formula & symmetry & case & method & remark & E$_{form}$ [eV/atom] \\
\hline
Ga$_{2}$BiSb$_{3}$Te$_{9}$ & - & sheet & revTPSS & doubtful: it includes the strain energy of another functional's geometry & -0.1 \\
cubic ScAg$_{2}$Mg & Fm$\bar{3}$m, #225 & - & LDA & doubtful: it includes the strain energy of another functional's geometry & -0.3 \\